Calculated properties

r²SCAN predicts that phosphorus interstitial migration in Ru [P63/mmc] (highest saddle point on the [001] migration path, P adjacent to 3 Ru) has a vibrational energy ħω of P in the fixed host (lower of two modes across the path) of 78 meV and a vibrational energy ħω of P in the fixed host (higher of two modes across the path) of 78 meV.
r²SCAN predicts that the V_Al–P complex in NiAl [Pm-3m] (P adjacent to 8 Ni and 6 Al) has a vibrational energy ħω of P in the fixed host (lowest of three modes) of 30 meV, a vibrational energy ħω of P in the fixed host (middle of three modes) of 30 meV and a vibrational energy ħω of P in the fixed host (highest of three modes) of 30 meV.
r²SCAN gives a P_i center in CuAl2 [I4/mcm] (lowest-energy site, P coordinated by 4 Al) a vibrational energy ħω of P in the fixed host (lowest of three modes) of 36 meV, a vibrational energy ħω of P in the fixed host (middle of three modes) of 36 meV and a vibrational energy ħω of P in the fixed host (highest of three modes) of 46 meV.
r²SCAN predicts that a P_i center in Cu [Fm-3m] (lowest-energy site, P coordinated by 6 Cu, host Cu pushed off lattice sites) has a vibrational energy ħω of P in the fixed host (lowest of three modes) of 42 meV, a vibrational energy ħω of P in the fixed host (middle of three modes) of 42 meV and a vibrational energy ħω of P in the fixed host (highest of three modes) of 50 meV.
r²SCAN predicts that the V_Ti–P complex in TiAl [P4/mmm] (P coordinated by 7 Ti and 5 Al, one Al displaced from its lattice site onto the Ti sublattice) (remark: run without spin, though r2SCAN would give the crystal moments) has a vibrational energy ħω of P in the fixed host (lowest of three modes) of 20 meV, a vibrational energy ħω of P in the fixed host (middle of three modes) of 25 meV and a vibrational energy ħω of P in the fixed host (highest of three modes) of 30 meV.
r²SCAN predicts that the V_Ru–P complex in RuAl [Pm-3m] (P coordinated by 7 Ru and 4 Al, one Al displaced from its lattice site onto the Ru sublattice) has a vibrational energy ħω of P in the fixed host (lowest of three modes) of 32 meV, a vibrational energy ħω of P in the fixed host (middle of three modes) of 32 meV and a vibrational energy ħω of P in the fixed host (highest of three modes) of 38 meV.